Computed values

r2SCAN predicts that La4Rh2Pd (I-42d) has a permittivity at 633 nm (ε1) of 0.20 and a permittivity at 633 nm (ε2) of 19.
r2SCAN shifted to the HSE06 gap predicts that Er3BeCrS7 (P63) (remark: 4f levels left out) has a theoretical onset above band gap of 0.03 eV, an onset of direct absorption at 10 per μm of 3.16 eV, a direct absorption at 589 nm of 0.00 per μm and an efficiency of an ideal solar cell 0.5 μm thick by direct absorption of 19.2 %.
r2SCAN gives Cu<sub>8</sub>Al<sub>2</sub>Si (C2/m, no. 12) (remark: metallic, and in good metals electrons carry most of the heat) a bulk over shear modulus of 3.02, a longitudinal sound speed of 5.46 km/s, a transverse sound speed of 2.62 km/s, a mean sound speed of 2.94 km/s, a Debye temperature of 383 K and a minimum lattice thermal conductivity of 1.1 W/(m K).
HSE06 gives KTlBeBr<sub>4</sub> (P2<sub>1</sub>/m, no. 11) a theoretical band gap of 5.16 eV.
r2SCAN gives Y5InGa2 (I4/mcm) a mean Bader basin volume (Y) of 20.2 Å³, a mean Bader basin volume (In) of 47.8 Å³ and a mean Bader basin volume (Ga) of 33.5 Å³.
r2SCAN gives Mg<sub>12</sub>RuIn<sub>6</sub> (R-3, no. 148) an interband ε2 (0.5 eV) of 137, an interband ε2 (0.75 eV) of 95, an interband ε2 (1 eV) of 71, an interband ε2 (1.25 eV) of 54, an interband ε2 (1.5 eV) of 40 and an interband ε2 (2 eV) of 28.
r2SCAN predicts that BaPd3Si (Imma) (remark: metallic, and in good metals electrons carry most of the heat) has a bulk over shear modulus of 3.49, a longitudinal sound speed of 4.12 km/s, a transverse sound speed of 1.88 km/s, a mean sound speed of 2.11 km/s, a Debye temperature of 228 K and a minimum lattice thermal conductivity of 0.58 W/(m K).
r2SCAN shifted to the HSE06 gap with spin–orbit coupling predicts that Cs<sub>2</sub>CaAt<sub>2</sub>Cl<sub>2</sub> (I4/mmm, no. 139) has a refractive index at 589 nm (across c) of 1.88 and a refractive index at 589 nm (along c) of 1.94.
r2SCAN+U+rVV10 gives RbCuCl<sub>3</sub> (C2/c, no. 15) a net magnetic moment of 0.00 μB/atom.
r2SCAN predicts that Ti<sub>2</sub>Cu<sub>3</sub> (I4/mmm, no. 139) has a mean Bader charge (Ti) of 1.28 e and a mean Bader charge (Cu) of -0.85 e.
r2SCAN gives Ca<sub>2</sub>AgIn<sub>7</sub> (P-4m2, no. 115) a mean Bader basin volume (Ca) of 17.3 Å³, a mean Bader basin volume (Ag) of 25.5 Å³ and a mean Bader basin volume (In) of 29.6 Å³.
r2SCAN gives Mg<sub>5</sub>IrAg (P4/mmm, no. 123) (remark: metallic, and in good metals electrons carry most of the heat) a bulk over shear modulus of 2.13, a longitudinal sound speed of 4.54 km/s, a transverse sound speed of 2.44 km/s, a mean sound speed of 2.73 km/s, a Debye temperature of 301 K and a minimum lattice thermal conductivity of 0.72 W/(m K).
r2SCAN+rVV10 gives La4As2TeSe (P2/m) an interband ε2 (0.5 eV) of 9.0, an interband ε2 (0.75 eV) of 4.2, an interband ε2 (1 eV) of 1.7, an interband ε2 (1.25 eV) of 0.82, an interband ε2 (1.5 eV) of 0.57 and an interband ε2 (2 eV) of 1.4.
r2SCAN predicts that ScZr4N4 (I4/m) has a nearest neighbours (Zr–N) of 2.19 Å and a nearest neighbours (Sc–N) of 2.29 Å.
r2SCAN gives CaLa2GeN (P4/mmm) a colour CIELAB (L*) of 69, a colour CIELAB (a*) of 1, a colour CIELAB (b*) of -4 and a colour CIELAB (C*) of 4.
r2SCAN predicts that NpAsSe (P2<sub>1</sub>/m, no. 11) has a band centre from the Fermi level (filled shells, As 4p) of -3.17 eV, an electrons per atom (filled shells, Se 4p) of 4.4 and a band centre from the Fermi level (filled shells, Se 4p) of -3.24 eV.